Calculated properties

| formula | space group | system | method | result |
|---|---|---|---|---|
| LuSeO3F | P21/m | (010) surface, 13.8 Å film | r2SCAN+D4 | ionization energy 6.98 eV |
| orthorhombic Ag₈Ba₃ | Immm | - | HSE06 | formation energy -0.21 eV/atom |